Computed values

At the r2SCAN level, NaMgVO4 (Pnma) shows a formation energy from the elements of -2.67 eV per atom.

At the r2SCAN level, Cu2Te (P-3m1) shows a formation energy from the elements of 0.25 eV per atom. In experiments on Cu2Te (phase not stated), the formation enthalpy is -41.8 kJ/mol (298.15 K).

At the DFT code (r2SCAN) level, cubic GaN:Mg containing 30% cubic AlN (dopant concentration 10^16.5 cm⁻³, growth temperature 1400 °C, anion share 1, hydrogen pressure during growth 10^−1 bar, annealing temperature 800 °C) (remark: hydrogen from H2 or its compound with the anion, whichever gives it the lower chemical potential) shows an electronic chemical potential μe at room temperature of 0.229 eV.

According to HSE06, three-coordinated O vacancy next to Zr and Al dopants in the polar phase of HfO2 (Δμ(O) = −2 eV) has a thermodynamic trap depth for the first electron of 1.99 eV, a relaxation energy for the first trapped electron of 1.16 eV and a binding energy Eb of 1.25 eV.

According to PBE, the (211) surface of La2Rh (I4/mcm) has a vacuum work function of 2.67 eV.

According to the RPA on a surface (on PBE's orbitals, with r2SCAN+rVV10's relaxation), Be2C (Fm-3m) has a RPA surface energy of 1.65 J/m2.

According to VASP (PBE, rigid bands), H/Si1Ge1/H at 2.1% tensile strain and a hole concentration of 2.5×10¹³ cm⁻² has an electric-field-induced change in Eg of -35 meV.

According to r2SCAN, PbPd2Tm4Ca (I4/mcm) (remark: 4f moments left out) has a magnetization M of 0.00 μB per atom.